ordered Hf0.5Zr0.5O2 (Pc), strontium–tantalum defect pair (Sr_Hf–Ta_Hf), alloy in an ordered configuration
functional: PBE0
remark: the host may rearrange around Sr_Hf–Ta_Hf(+1)
complex binding energy for (Sr_Hf–Ta_Hf)[+] formed from Sr_Hf[0] + Ta_Hf[+] (positive = bound): 0.26 eV

monoclinic ZrO2 (P21/c), strontium–yttrium defect pair (Sr_Zr–Y_Zr)
functional: HSE
complex binding energy for (Sr_Zr–Y_Zr)[3-] formed from Sr_Zr[2-] + Y_Zr[-] (positive = bound): -0.29 eV

β-Ga2O3, indium–gallium defect pair (In_Ga–Ga_i)
functional: r²SCAN
complex binding energy for (In_Ga–Ga_i)[3+] formed from In_Ga[0] + Ga_i[3+] (positive = bound): 0.20 eV
complex binding energy for (In_Ga–Ga_i)[+] formed from In_Ga[0] + Ga_i[+] (positive = bound): 0.21 eV

monoclinic HfO2 (P21/c), S on O's site next to Zr on Hf's site
functional: HSE
complex binding energy for (S_O–Zr_Hf)[4+] formed from S_O[4+] + Zr_Hf[0] (positive = bound): -0.03 eV
complex binding energy for (S_O–Zr_Hf)[2+] formed from S_O[2+] + Zr_Hf[0] (positive = bound): 0.04 eV
complex binding energy for (S_O–Zr_Hf)[0] formed from S_O[0] + Zr_Hf[0] (positive = bound): 0.04 eV
complex binding energy for (S_O–Zr_Hf)[-] formed from S_O[-] + Zr_Hf[0] (positive = bound): 0.31 eV

zinc-blende GaP (F-43m), sulfur–vacancy defect pair (S_P–V_P)
functional: HSE
remark: S_P–v_P(-2) can rearrange into a lower defect; S_P–v_P can rearrange into a lower defect; v_P(-3) can rearrange into a lower defect; v_P can rearrange into a lower defect; a lower state of v_P(-3) may be missing
complex binding energy for n-type limit, E_F = E_c (positive = bound): 1.18 eV

cuprite Cu2O, chlorine–vacancy defect pair (Cl_O–V_Cu)
functional: r²SCAN
complex binding energy for (Cl_O–V_Cu)[0] formed from Cl_O[+] + V_Cu[-] (positive = bound): 1.78 eV
complex binding energy for (Cl_O–V_Cu)[-] formed from Cl_O[0] + V_Cu[-] (positive = bound): 1.02 eV

zinc-blende Si0.5Ge0.5, phosphorus–fluorine defect pair (P_Si–F_i), alloy in an ordered configuration
functional: r²SCAN
remark: P_Si–F_i(+2) can rearrange into a lower defect; P_Si(+1) can rearrange into a lower defect; F_i(+1) can rearrange into a lower defect; F_i can rearrange into a lower defect
complex binding energy for (P_Si–F_i)[2+] formed from P_Si[+] + F_i[+] (positive = bound): -0.26 eV

4H-SiC, beryllium–sulfur defect pair (Be_Si–S_C)
functional: r²SCAN
complex binding energy for (Be_Si–S_C)[+] formed from Be_Si[-] + S_C[2+] (positive = bound): 2.24 eV
complex binding energy for (Be_Si–S_C)[0] formed from Be_Si[2-] + S_C[2+] (positive = bound): 3.23 eV

θ-Al2O3 (C2/m), nitrogen–vacancy defect pair (N_O–V_Al)
functional: HSE
remark: N_O–v_Al can rearrange into a lower defect; v_Al(-3) may not be converged
complex binding energy for E_F = E_v + E_g/2 (positive = bound): -0.48 eV

c-Si, phosphorus–silicon defect pair (P_Si–Si_i)
functional: HSE
remark: P_Si–Si_i(0) has rearranged away from the named sites
complex binding energy for E_F = E_v + E_g/2 (positive = bound): 0.59 eV
complex binding energy for neutral pair from neutral constituents (positive = bound): 1.33 eV

InGaZnO4 (P2/m), Hf on In's site next to W on In's site, an ordered alloy
functional: HSE
remark: Hf_In–W_In(+4) may not be converged; W_In(+3) may not be converged
complex binding energy for (Hf_In–W_In)[4+] formed from Hf_In[+] + W_In[3+] (positive = bound): -0.53 eV

B1 MgO, boron–nitrogen defect pair (B_Mg–N_O)
functional: HSE
complex binding energy for E_F = E_v + E_g/2 (positive = bound): 2.10 eV
complex binding energy for neutral pair from neutral constituents (positive = bound): 5.35 eV